First-principles data

At the GGA-PBEsol level, BeCdSe2 [Pna21] shows a hole effective mass m_h* harmonically averaged over directions of 0.370 m_e, a polycrystalline shear modulus in the Voigt-Reuss-Hill approximation of 28.30 GPa, an isotropic Young's modulus in the Voigt–Reuss–Hill (VRH) scheme of 73.99 GPa, an isotropic Poisson ratio (VRH) of 0.307 and a longitudinal sound speed in the polycrystalline material of 4.363 km s⁻¹.
At the r²SCAN level, a neutral N vacancy in Zr5C3N2 [R-3m] (40-atom cell, from the pure elements) shows a ΔE_f of 3.48 eV.
At the r²SCAN level, a (10-10)-oriented hexagonal HfPo surface [P63/mmc] (slab thickness = 6.4 Å) shows a mean nearest-neighbour (NN) spacing of 3.016 Å, a height difference between the highest and lowest nuclei in the film of 5.504 Å and a minimum interatomic distance of 3.005 Å.
At the HSE06 level, a (3 1 1)-oriented fluorite-type PtAl2 surface [Fm-3m] (slab thickness = 10.7 Å) (remark: doubtful) shows a density of states within about 0.2 eV of the Fermi energy of 0.418 states/eV per atom.